Calculated properties

Formula  Space group  System  Functional  Remark  Result
Bi2Sb2Te3  R-3m  (11-20) surface plane, 8.7-Å-thick slab  rSCAN  doubtful: it includes the strain energy of another functional's geometry  surface energy σ 0.33 J m⁻²
Bi2SSb2Te5  Cm  I dopant on a Te site (ITe) (site 5 of 5), 1/15 substitution  HSE06+D3(BJ)  doubtful: it includes the strain energy of another functional's geometry  substitution energy 0.13 eV
AgAu4Pt  Cmc21  -  DFT-HSE06  doubtful: it includes the strain energy of another functional's geometry  heat of formation -0.01 eV/atom
Mg2MnO6Pb  R3  Sb dopant on a Pb site (SbPb), 1/4 substitution  DFT-HSE06  doubtful: the run may have ended in a false, metastable or unconverged electronic or spin state  computed maximum bandgap in the neighbourhood of the Fermi energy 1.694 eV; maximum local spin moment 3.301 Bohr magnetons
Cl4HgIn2Pb  C2/m  -  DFT-HSE06  -  computed VBM–CBM gap 1.54 eV
C3Nb2VW  R3m  -  optB88-vdW  -  electronic DOS in a window of about ±0.2 eV centered on the Fermi energy 0.356 states/eV per atom
TiCr2Mn  F-43m  Sn substituting for Cr (next to 4 Cr and 4 Ti), 1 in 16  DFT-HSE06  -  substitution energy -1.20 eV
CaF12Sb2  -  ultrathin sheet  DFT-PBEsol  -  a 5.549 Å; lattice parameter b 5.848 Å; thickness excluding van der Waals radii 7.458 Å
AuCa2Pt  P21/m  (010) surface plane, 8.8-Å-thick slab  SCAN+rVV10  -  vacuum work function 3.15 eV
Ni4Sc5Zn  P4/mmm  -  DFT-PBEsol  without LO-TO splitting  highest phonon wavenumber at q = 0 (without LO–TO splitting) 295 cm-1
PdAg  P-6m2  (11-20) surface, 5.6 Å film  DFT-PBEsol  -  computed VBM–CBM gap 0.00 eV
Al2GaP2As  Imm2  Si substituting for Al (next to 2 As and 2 P), 1 in 10  DFT-r2SCAN  -  a 3.896 Å; lattice parameter b 3.893 Å; cell parameter along the c axis 16.59 Å; ⟨dNN⟩ (dopant site, 4-fold coordination) 2.328 Å; ΔV_atom/V_atom -1.022 %
MoS3SeW  Cm  neutral Mo vacancy defect (VMo), 36-atom host supercell  HSE06+D3(BJ)  -  computed maximum bandgap in the neighbourhood of the Fermi energy 0.639 eV; computed HOMO-LUMO energy gap ΔEHL 0.278 eV
MgSSe2Zn2  Imm2  (010) surface plane, 10.0-Å-thick slab  HSE12  -  computed lowest direct band-gap energy E_dir 3.420 eV
PrCoGe  P4/nmm  (100) surface, 4.1 Å film  DFT-PBEsol  doubtful: the cells may be in different spin or electronic states, so their differences needn't come from the stated change  net magnetic moment μ 0.67 Bohr magnetons per atom
LuCuO2  R-3m  (11-20) surface, 6.8 Å film  AM05  doubtful: it includes the strain energy of another functional's geometry  surface energy σ 1.08 J m⁻²